At the TASK level, NbW2MoS8 [Pmm2] (shear strain of +2.4% between the [001] and [100] directions) shows a calculated bandgap of 0.00 eV. According to r2SCAN+SOC, Cu4AlInS6 [Cm] (uniaxially strained by -1% along [001]) has a calculated bandgap of 0.00 eV.